Simulation summary

Within SevenNet-l3i5+D3(BJ) (machine-learned potential), Cs2AgTlCl4F2 [I4/mmm, no. 139] (remark: doubtful: the cell and its end members may not have kept one structure) is found to have an energy of mixing from Cs2AgTlF6 and Cs2AgTlCl6 in the Fm-3m structure of 32.82 meV/atom.